Q: What does HSE06 give for SrTa2O6 [C2/m]?
A: The shortest Ta–neighbor distance in the first coordination shell is 1.816 Å and the longest Ta–neighbour distance in the first coordination sphere is 2.211 Å.